Q: What does LC-ωPBE-D3(BJ)/SMD//B3LYP-D4 give for the aqueous cleavage of the Si-Si bond of SiF3-SiF3 (a cluster model of silicon) by F⁻ (3 further explicit waters, etchant at 1 mol/L, associative path) (remark: this method missed its lab check)?
A: The free energy of the fourth intermediate referenced to the isolated reactants, bond broken with a new group on the centre, T = 25 °C is -12.1 kJ mol⁻¹ and the Gibbs free energy change from the separated reactants to the product complex at 25 °C is -150.1 kJ mol⁻¹.